{"formula": "monoclinic HfO2", "case": "Os_Hf, charge -1, spin 1/2, about C1 symmetry, nucleus: O with 1 Os at 2.01 Å and 2 Hf at 2.03 to 2.07 Å, 2.01 Å from the atom with the most spin", "xc": "PBEsol on HSE06 geometries", "¹⁷O isotropic hyperfine coupling constant [MHz]": -2.31, "¹⁷O anisotropic HFCC A_aniso (A∥ = A_iso + 2A_aniso) [MHz]": -5.92, "¹⁷O NQCC [MHz]": -3.45, "Voronoi spin population of the atom [electrons]": 0.040}
{"formula": "monoclinic Ga2O3", "case": "C_O-Sn_Ga associate, charge 0, spin 1/2, on the Ga site with 6 O at a mean 2.00 Å and the O site with 3 Ga at a mean 1.87 Å, about Cs symmetry, nucleus: O with 3 Ga at 1.86 to 1.95 Å, 2.99 Å from the atom with the most spin, mean of 2 alike", "xc": "HSE06 hybrid DFT", "remark": "this charge is never the stable one", "¹⁷O isotropic hyperfine coupling constant [MHz]": -6.22, "¹⁷O anisotropic HFCC A_aniso (A∥ = A_iso + 2A_aniso) [MHz]": -2.41, "¹⁷O NQCC [MHz]": 4.98, "η_Q": 0.24, "Voronoi spin population of the atom [electrons]": 0.013, "s-projected spin magnetization within the atom's PAW sphere [electrons]": 0.001}
{"formula": "baddeleyite (ZrO2)", "case": "Nb_Zr-Y_Zr associate, charge +1, spin 1/2, about C1 symmetry, nucleus: O with 2 Zr at 2.17 to 2.19 Å and 1 Y at 2.36 Å, with the most spin", "xc": "HSE06 hybrid DFT", "¹⁷O isotropic hyperfine coupling constant [MHz]": -43.1, "¹⁷O anisotropic HFCC A_aniso (A∥ = A_iso + 2A_aniso) [MHz]": -122, "¹⁷O NQCC [MHz]": -14.9, "η_Q": 0.26, "Voronoi spin population of the atom [electrons]": 0.831, "s-projected spin magnetization within the atom's PAW sphere [electrons]": 0.011}
{"formula": "theta-Al2O3", "case": "N_O-Va_Al associate, charge -3, spin 1/2, on the Al site with 4 O at a mean 1.77 Å and the O site with 3 Al at a mean 1.83 Å, about Cs symmetry, nucleus: O with 4 Al at 1.80 to 2.03 Å, 2.46 Å from the atom with the most spin, mean of 2 alike", "xc": "PBEsol on HSE06 geometries", "¹⁷O isotropic hyperfine coupling constant [MHz]": -15.0, "¹⁷O anisotropic HFCC A_aniso (A∥ = A_iso + 2A_aniso) [MHz]": -6.16, "¹⁷O NQCC [MHz]": 1.02, "Voronoi spin population of the atom [electrons]": 0.035}
{"formula": "rutile GeO2", "case": "Tc_Ge, charge +2, spin 1/2, about D2h symmetry, nucleus: O with 1 Tc at 1.88 Å and 2 Ge at 1.96 Å, 1.88 Å from the atom with the most spin, mean of 2 alike", "xc": "PBEsol on HSE06 geometries", "¹⁷O isotropic hyperfine coupling constant [MHz]": 1.12, "¹⁷O anisotropic HFCC A_aniso (A∥ = A_iso + 2A_aniso) [MHz]": 1.32, "¹⁷O NQCC [MHz]": 3.71, "Voronoi spin population of the atom [electrons]": -0.007}
{"formula": "alpha-quartz SiO2", "sg": "P3221", "case": "N on O's site next to interstitial Li, charge +1, spin 1/2, about C1 symmetry, nucleus: O with 2 Si at 1.59 to 1.62 Å, 2.75 Å from the atom with the most spin", "xc": "PBEsol on HSE06 geometries", "¹⁷O isotropic hyperfine coupling constant [MHz]": 0.54, "¹⁷O anisotropic HFCC A_aniso (A∥ = A_iso + 2A_aniso) [MHz]": -7.12, "¹⁷O NQCC [MHz]": -4.84, "Voronoi spin population of the atom [electrons]": 0.040}
{"formula": "Hf1 O4 Zr1", "sg": "Pc, monoclinic", "case": "Sc_Hf-W_Hf associate, polar orthorhombic phase, Hf and Zr in alternate (001) planes, charge 0, spin 1/2, about C1 symmetry, nucleus: O with 1 W at 2.06 Å, 2 Zr at 2.17 to 2.30 Å and 1 Hf at 2.28 Å, 2.06 Å from the atom with the most spin", "xc": "DD-PBE0 on HSE06 geometries", "¹⁷O isotropic hyperfine coupling constant [MHz]": 0.44, "¹⁷O anisotropic HFCC A_aniso (A∥ = A_iso + 2A_aniso) [MHz]": -4.89, "¹⁷O NQCC [MHz]": -2.09, "Voronoi spin population of the atom [electrons]": 0.039}
{"formula": "hafnon (HfSiO4)", "case": "Ge_Hf, charge +1, spin 1/2, about C1 symmetry, nucleus: O with 1 Si at 1.61 Å and 2 Hf at 2.11 to 2.24 Å, 2.61 Å from the atom with the most spin", "xc": "r²SCAN on HSE06 geometries", "remark": "in a test radical the isotropic part was over 25% off the all-electron value", "¹⁷O isotropic hyperfine coupling constant [MHz]": -5.37, "¹⁷O anisotropic HFCC A_aniso (A∥ = A_iso + 2A_aniso) [MHz]": -10.0}
{"formula": "MgO", "sg": "Fm-3m", "case": "B on Mg's site next to Li on Mg's site, charge -1, spin 1/2, about Cs symmetry, nucleus: O with 1 B at 1.58 Å and 5 Mg at 2.08 to 2.36 Å, 1.58 Å from the atom with the most spin", "xc": "HSE06 hybrid DFT", "¹⁷O isotropic hyperfine coupling constant [MHz]": -67.6, "¹⁷O anisotropic HFCC A_aniso (A∥ = A_iso + 2A_aniso) [MHz]": -5.52, "¹⁷O NQCC [MHz]": -4.42, "η_Q": 0.07, "Voronoi spin population of the atom [electrons]": 0.043, "s-projected spin magnetization within the atom's PAW sphere [electrons]": 0.007}